DFT results

crystal & space group & system & method & remark & result \\
\hline
quartz (silica) & P3$_{2}$21 & complex of B on the Si site and C on the O site, charge -1, spin 1, about C1 symmetry, nucleus: O with 1 B at 1.47 Å and 1 Si at 1.58 Å, 2.53 Å from the atom with the most spin & HSE06 & - & ¹⁷O A$_{iso}$ -2.68 MHz; ¹⁷O axial hyperfine parameter b with A∥ = a + 2b -2.04 MHz; e²qQ/h for ¹⁷O -5.89 MHz; EFG asymmetry (V$_{xx}$ − V$_{yy}$)/V$_{zz}$ 0.26; Voronoi spin population of the atom 0.026 electrons; net s-electron spin within the atom's projector augmented-wave sphere 0.001 electrons \\
monoclinic InGaZnO$_{4}$ (IGZO) & P2/m & Os on the Ga site, Ga and Zn ordered in rows, charge +3, spin 1, about Cs symmetry, nucleus: O with 1 Os at 1.89 Å and 3 In at 2.30 to 2.39 Å, 1.89 Å from the atom with the most spin & DD-PBE0 on HSE06 geometries & - & ¹⁷O A$_{iso}$ -6.14 MHz; ¹⁷O axial hyperfine parameter b with A∥ = a + 2b 7.52 MHz; e²qQ/h for ¹⁷O -3.89 MHz; Voronoi spin population of the atom 0.173 electrons \\
alpha-alumina & - & Cu on the Al site, charge 0, spin 1, about C3 symmetry, nucleus: O with 3 Al at 1.84 to 1.95 Å and 1 Cu at 1.93 Å, 1.93 Å from the atom with the most spin, mean of 3 alike & HSE06 & - & ¹⁷O A$_{iso}$ -27.2 MHz; ¹⁷O axial hyperfine parameter b with A∥ = a + 2b -13.0 MHz; e²qQ/h for ¹⁷O -3.59 MHz; EFG asymmetry (V$_{xx}$ − V$_{yy}$)/V$_{zz}$ 0.87; Voronoi spin population of the atom 0.139 electrons; net s-electron spin within the atom's projector augmented-wave sphere 0.007 electrons \\
monoclinic hafnium oxide & P2$_{1}$/c & Y on the Hf site, charge +1, spin 1, about C1 symmetry, nucleus: O with 3 Hf at 2.04 to 2.16 Å, 2.7 Å from the atom with the most spin & PBEsol on HSE06 geometries & a lower, rearranged state exists & ¹⁷O A$_{iso}$ -4.16 MHz; ¹⁷O axial hyperfine parameter b with A∥ = a + 2b -8.09 MHz; e²qQ/h for ¹⁷O -1.52 MHz; Voronoi spin population of the atom 0.107 electrons \\
HfZrO4 & Pc & vacancy of Hf, polar orthorhombic phase, Hf and Zr in alternate (001) planes, charge -3, spin 1/2, about C1 symmetry, nucleus: O with 1 Hf at 2.11 Å, 1 Zr at 2.14 Å and 1 O at 2.20 Å, with the most spin & DD-PBE0 on HSE06 geometries & this charge is never the stable one & ¹⁷O A$_{iso}$ -41.3 MHz; ¹⁷O axial hyperfine parameter b with A∥ = a + 2b -121 MHz; e²qQ/h for ¹⁷O -13.2 MHz; Voronoi spin population of the atom 0.795 electrons \\
β-gallium oxide & - & complex of a Ga vacancy defect and the H interstitial, charge -1, spin 1/2, on the Ga site with 4 O at a mean 1.84 Å, about Cs symmetry, nucleus: O with 4 Ga at 1.87 to 2.09 Å, 2.74 Å from the atom with the most spin, mean of 2 alike & HSE06 & - & ¹⁷O A$_{iso}$ -4.28 MHz; ¹⁷O axial hyperfine parameter b with A∥ = a + 2b -4.79 MHz; e²qQ/h for ¹⁷O -2.32 MHz; EFG asymmetry (V$_{xx}$ − V$_{yy}$)/V$_{zz}$ 0.38; Voronoi spin population of the atom 0.024 electrons; net s-electron spin within the atom's projector augmented-wave sphere 0.001 electrons \\
orthorhombic Si$_{2}$N$_{2}$O (disilicon dinitride oxide) & Cmc2$_{1}$ & Cu on the Si site, charge -1, spin 1, about C1 symmetry, nucleus: O with 1 Si at 1.59 Å and 1 Cu at 1.82 Å, 1.82 Å from the atom with the most spin & PBEsol on HSE06 geometries & - & ¹⁷O A$_{iso}$ -20.0 MHz; ¹⁷O axial hyperfine parameter b with A∥ = a + 2b -7.27 MHz; e²qQ/h for ¹⁷O -3.25 MHz; Voronoi spin population of the atom 0.160 electrons \\
baddeleyite (zirconia) & - & As on the Zr site, charge -2, spin 1/2, about C1 symmetry, nucleus: O with 3 Zr at 2.06 to 2.16 Å, 2.97 Å from the atom with the most spin & PBEsol on HSE06 geometries & this charge is never the stable one & ¹⁷O A$_{iso}$ -11.2 MHz; ¹⁷O axial hyperfine parameter b with A∥ = a + 2b -1.52 MHz; e²qQ/h for ¹⁷O 0.66 MHz; Voronoi spin population of the atom 0.019 electrons \\
rutile TiO2 & P42/mnm & interstitial H next to interstitial H, charge +1, spin 1/2, about C1 symmetry, nucleus: O with 3 Ti at 1.89 to 2.04 Å, 2.04 Å from the atom with the most spin & PBEsol on HSE06 geometries & this charge is never the stable one & ¹⁷O A$_{iso}$ 3.69 MHz; ¹⁷O axial hyperfine parameter b with A∥ = a + 2b -1.53 MHz; e²qQ/h for ¹⁷O 1.01 MHz; Voronoi spin population of the atom 0.010 electrons \\
zincite (zinc oxide) & - & Ru on the Zn site, charge +1, spin 5/2, about C3v symmetry, nucleus: O with 4 Zn at 1.95 to 1.97 Å, 4.98 Å from the atom with the most spin, mean of 9 alike & DD-PBE0 on HSE06 geometries & - & ¹⁷O A$_{iso}$ -0.55 MHz; ¹⁷O axial hyperfine parameter b with A∥ = a + 2b -0.22 MHz; e²qQ/h for ¹⁷O -0.21 MHz; Voronoi spin population of the atom 0.004 electrons \\